Computed values

Q: What does DFT-r2SCAN give for an unsupported 1.24-nm-thick nanosheet with (111) faces, made of TiSi2 (Fddd) (a<b<c axis convention, 20 atomic layers, both sides ending in Si with the cut 0.28 Å above the next Si layer, ordered layer of adsorbed O (4.4 atoms/nm²) on the top surface, evaluated at 300 K for current along [1-10]) (remark: not checked against measurements; partly reconstructed from the ideal cut)?
A: The ballistic conductance per unit width G/W is 6.82 G₀/nm, the ballistic Landauer conductance per cross-sectional area G/A is 0.426 ×10¹⁵ S/m², the specific ballistic conductance (G/A) divided by its bulk value is 0.685 and the σ/σ_bulk (same constant τ) is 0.350.